When Nd2Co3Ge5 (space group Ibam) is calculated with r²SCAN (remark: 4f moments left out), the relative change in magnetic moment per unit volumetric strain, (dM/M)/(dV/V) is 2.21 and the modulus of hydrostatic compression is 116 GPa.
We ran r²SCAN on Cu2ErSi2 (space group I4/mmm, no. 139) and found that its modulus of rigidity is 80.4 GPa, its Young's modulus E is 200 GPa, its Poisson's ratio σ is 0.24, its density ρ is 7.62 g/cc, its modulus of hydrostatic compression is 129 GPa and its universal anisotropy index A^U is 0.15.
When Nb2MnRa3O9 (space group P-3m1, no. 164) is calculated with r²SCAN+SOC, the magnetocrystalline anisotropy constant is 0.0072 MJ/m³ and the anisotropy energy E_ani is 0.0098 meV per magnetic atom.
We ran r²SCAN on SrPd2AsP (space group I4/mmm) and found that its C11 is 138 GPa, its C12 is 76.0 GPa, its C13 is 69.2 GPa, its C33 is 166 GPa, its C44 is 39.7 GPa and its C66 is 28.5 GPa.